Calculations on Ti2CN (Fd-3m) with r2SCAN meta-GGA yield a bulk elastic modulus of 282 GPa.
Calculations on ordered Zr0.5Ti0.5Ge0.5Si1.5 (#5) with DFT (PBEsol) yield a bulk elastic modulus of 139 GPa.
Calculations on Rb2SrV2O6 (I4/mmm) with r2SCAN meta-GGA yield a bulk elastic modulus of 74 GPa.
Calculations on ordered NaMg2Ga0.5Al0.5Te4 (#1) with r2SCAN+rVV10 yield a bulk elastic modulus of 34 GPa.
With r2SCAN meta-GGA, we obtain for WTc2Si (Fm-3m) a bulk elastic modulus of 304 GPa.
With r2SCAN+rVV10, we obtain for LiCaH3 (P63/mmc) a bulk elastic modulus of 39 GPa.
With r2SCAN+rVV10, we obtain for Mg3As2 (#122) a bulk elastic modulus of 53 GPa.
With r2SCAN meta-GGA, we obtain for Zr6In2C3Bi4 (C2/m) a bulk elastic modulus of 80 GPa.
With r2SCAN+rVV10, we obtain for ZrCl4 (P21212) a bulk elastic modulus of 14 GPa.
With r2SCAN+rVV10, we obtain for Sr2CaO3 (#164) a bulk elastic modulus of 103 GPa.
Calculations on Ni4Pt3 (R-3m) with r2SCAN meta-GGA yield a bulk elastic modulus of 225 GPa.
With r2SCAN meta-GGA, we obtain for Gd(CN2)F (Pnma) a bulk elastic modulus of 58 GPa.
Calculations on NaBa2La2Zn12 (I4/mmm) with r2SCAN meta-GGA yield a bulk elastic modulus of 28 GPa.
Calculations on Rh5AsP2 (#139) with r2SCAN meta-GGA yield a bulk elastic modulus of 165 GPa.
Calculations on Cs2BaSrSi2Te6 (C2) with r2SCAN meta-GGA yield a bulk elastic modulus of 17 GPa.
With r2SCAN meta-GGA, we obtain for Al2Si2Te7 (#5) a bulk elastic modulus of 20 GPa.
Calculations on Zr2Cu2Zn15 (#166) with r2SCAN meta-GGA yield a bulk elastic modulus of 116 GPa.
With r2SCAN+rVV10, we obtain for Bi5As11O23 (#1) a bulk elastic modulus of 30 GPa.
With r2SCAN+U, we obtain for Na2Ni2C6O15 (#167) a bulk elastic modulus of 36 GPa.
With r2SCAN meta-GGA, we obtain for MgHf2N3 (#62) a bulk elastic modulus of 243 GPa.
With r2SCAN meta-GGA, we obtain for LaMg2Si2 (#123) a bulk elastic modulus of 69 GPa.
With DFT (PBEsol), we obtain for ZrTa4As (P4/nmm) a bulk elastic modulus of 150 GPa.
With DFT (PBEsol), we obtain for Ni12Ga4B (#123) a bulk elastic modulus of 208 GPa.
Calculations on ordered Ga0.5Al0.5BO3 (#13) with r2SCAN meta-GGA yield a bulk elastic modulus of 221 GPa.